Computed values

α-cristobalite SiO2(101) with 4.9 single silanols per nm², band of the Hf-Cl stretch of Cl bonded to Hf (the higher in wavenumber of 2 such; one mode per cell) at the reacting site after the step Ge-O-H* + HfCl4 → Ge-O-HfCl3* + HCl (earlier: GeCl4 binds at O-H and loses Cl as HCl, then H2O replaces the grafted group's Cl with OH, releasing HCl (three times)), 1.6 nm² cell / rev-vdW-DF2 (remark: not checked against measurements; the product may have lower forms; less sure, as it couples to atoms that were held) / infrared intensity per cell for polarization perpendicular to the surface 32 km/mol